Computed values

| Compound | Symmetry | System | Method | Mean nearest-neighbour (NN) spacing [Å] | Slab thickness between the outermost nuclei [Å] | Shortest nearest-neighbor distance [Å] |
|---|---|---|---|---|---|---|
| MoW6(100) surface | #139 | 6.3 Å thick film | r²SCAN | 2.598 | 4.513 | 2.590 |
| GeO2 | Pnma | (100) surface, 4.8 Å film | HSE06 | 1.778 | 2.433 | 1.757 |